Calculated properties

MoAl5 (space group P6322), at 300 K
functional: r²SCAN
third-order anharmonic force in classically sampled thermal configurations as a percent of the harmonic force: 14
percentage share of four-phonon interactions in the scattering of heat-conducting phonons: 5
Wigner coherence term as a percentage of total κL: 3

spinel zinc aluminum selenide, at 300 K
functional: r²SCAN
third-order anharmonic force in classically sampled thermal configurations as a percent of the harmonic force: 17
percentage share of four-phonon interactions in the scattering of heat-conducting phonons: 5
Wigner coherence term as a percentage of total κL: 5

LiSr3RuO6 (space group R-3c), at 300 K
functional: r²SCAN
third-order anharmonic force in classically sampled thermal configurations as a percent of the harmonic force: 16
percentage share of four-phonon interactions in the scattering of heat-conducting phonons: 13
Wigner coherence term as a percentage of total κL: 15

NiSn(PO4)2 (space group P21/m), at 300 K
functional: r²SCAN+U
third-order anharmonic force in classically sampled thermal configurations as a percent of the harmonic force: 12
percentage share of four-phonon interactions in the scattering of heat-conducting phonons: 5
Wigner coherence term as a percentage of total κL: 3